Simulation summary

pristine Ru(0001), reaction HfI4 → HfI3* + I*, 1.01 nm² supercell, gas pressure 10 Pa / transition-state theory on rev-vdW-DF2//r2SCAN+rVV10 (remark: this method missed its lab check on sticking probabilities; other bonds change too; the product can fall back, so it assumes a further step that takes 1 s) / log10 of the net turnover frequency in s⁻¹ at 150 °C, neglecting competing reactions: 0.4 / log10 of the net turnover frequency in s⁻¹ at 250 °C, neglecting competing reactions: 0.2 / log10 of the net turnover frequency in s⁻¹ at 350 °C, neglecting competing reactions: 0.1 / log10 of the net turnover frequency in s⁻¹ at 450 °C, neglecting competing reactions: 0.1
a-SiO2 with a surface OH coverage of 4.1 per nm², reaction O-H* + RuO4 → O-RuO3(OH)* at a full inhibitor layer of methanesulfonic acid (bound by MeSO3H + OH* → CH3SO3* + H2O; 3.4 per nm²), 1.45 nm² supercell, gas pressure 10 Pa / transition-state theory on HSE06-D3(BJ)//r2SCAN+rVV10 (remark: not checked against measurements; one patch of a glass that a learned potential made; the product can fall back, so it assumes a further step that takes 1 s; the slab has a lower form; with estimated vibrations) / log10 of the net turnover frequency in s⁻¹ at 150 °C, neglecting competing reactions: -32.3 / log10 of the net turnover frequency in s⁻¹ at 250 °C, neglecting competing reactions: -28.4 / log10 of the net turnover frequency in s⁻¹ at 350 °C, neglecting competing reactions: -25.8